First-principles data

Task: estimate the RPBE ΔSCF on r2SCAN+rVV10 geometries result for a Se atom (in HSe; bonded to H, and to Si and Ti of the surface) of reacted H2Se (split into HSe (on Si and Ti) and H (on Si and Ti)) on clean C54-TiSi$_{2}$(001) slab (adsorbed at an areal density of 0.64/nm²) (remark: not checked against measurements; the thin slab distorts; the surface is metastable, as it has a lower form; other products may be lower).
Answer: XPS chemical shift of Se 3d5/2 vs. Se bonded to 2 H in H$_{2}$Se(g) (adsorbate-free surface work function added) -3.93 eV